Simulation summary

W at the (11-23)[1-100] symmetric tilt grain boundary in hcp Ru, 1.21 solute atoms per nm² by PBEsol (remark: the same calculation in r2SCAN missed its lab check) => segregation energy at the most stable site, relative to the most stable site in bulk Ru (negative = bound) -0.37 eV